Simulation summary

orthorhombic RuPC [Pmm2, orthorhombic] | revTPSS (remark: doubtful: it includes the strain energy of another functional's geometry) | formation energy: 0.5 eV/atom
MoC2 [P6222] | GGA-PBE (remark: doubtful: it includes the strain energy of another functional's geometry) | formation energy: 1.2 eV/atom